First-principles data

BrCrF6K3 [Pbam] by r2SCAN+U -> magnetic moment 0.18 μB per atom
Co2Hf2Mg [P4/mbm] by r2SCAN -> magnetic moment 0.00 μB per atom
Ni6PdPt [P4/mmm] by r2SCAN -> magnetic moment 0.68 μB per atom
Na2Ni(C5O5)2·6H2O [P-1] by r2SCAN+U+rVV10 -> magnetic moment 0.05 μB per atom
AlC2Mn4Sn [P-6m2] by r2SCAN -> magnetic moment 0.00 μB per atom
AlRh9V2 [P4/mmm] by r2SCAN -> magnetic moment 0.00 μB per atom
CaNa2NpO4 [P2/m] by r2SCAN -> magnetic moment 0.38 μB per atom
Cr4FeNb5 [P4/mmm] by r2SCAN -> magnetic moment 0.20 μB per atom
RbLiAmO3 [Cmcm] by r2SCAN -> magnetic moment 0.83 μB per atom
Cu10Fe3Mn2S20Sn5 [I222] by r2SCAN -> magnetic moment 0.00 μB per atom
NaHf2VF11 [C2/m] by r2SCAN+U -> magnetic moment 0.00 μB per atom
Li2MgS4U [P2/m] by r2SCAN -> magnetic moment 0.25 μB per atom
MoO6Sr2V [P4/mmm] by r2SCAN+U -> magnetic moment 0.00 μB per atom
O5PuRb2 [P4/mmm] by r2SCAN -> magnetic moment 0.25 μB per atom
CaFeO14P4V [P1] by r2SCAN+U -> magnetic moment 0.24 μB per atom
La2NpRb2S6 [C2/m] by r2SCAN+rVV10 -> magnetic moment 0.27 μB per atom
Cl5CuPuRb [C2/c] by r2SCAN+U -> magnetic moment 0.62 μB per atom
Co6MoNb [P-6m2] by r2SCAN -> magnetic moment 0.36 μB per atom
Mg2MnO6W [R3] by r2SCAN+U -> magnetic moment 0.00 μB per atom
Co2MnNi8 [C2/m] by r2SCAN -> magnetic moment 1.18 μB per atom
Cl6CsNaPa [P-31c] by r2SCAN+rVV10 -> magnetic moment 0.11 μB per atom
K3Zn2F9 [P-3m1] by r2SCAN -> magnetic moment 0.14 μB per atom
B2Mn2Rh5Sn [P4/mbm] by r2SCAN -> magnetic moment 0.00 μB per atom
Ba2Ca2Ga3 [C2/m] by r2SCAN -> magnetic moment 0.05 μB per atom
MnS4V [P2/m] by r2SCAN+rVV10 -> magnetic moment 0.67 μB per atom
Gd4O4Se4V [C2/m] by r2SCAN -> magnetic moment 0.08 μB per atom
Cs2EuCl4 [I4/mmm] by r2SCAN+rVV10 -> magnetic moment 1.00 μB per atom
CsNp2O7 [Pm] by r2SCAN+U -> magnetic moment 0.00 μB per atom
Co5GaLa12 [C2/m] by r2SCAN -> magnetic moment 0.00 μB per atom
C4CoO4Rb [C2/c] by r2SCAN -> magnetic moment 0.00 μB per atom
Fe4InIr2Si [P-4m2] by r2SCAN -> magnetic moment 1.43 μB per atom
Ge4Hf3Mn4 [Immm] by r2SCAN -> magnetic moment 0.00 μB per atom